Calculated properties

orthorhombic TlAsS₃ (#71) by HSE -> calculated band-gap energy 1.96 eV
tetragonal CdGa₂S₄ (#121) by HSE -> calculated band-gap energy 2.87 eV [experiment: CdGa2S4 (I-4): band gap 3.44 eV (single crystal, photoelectric measurements)]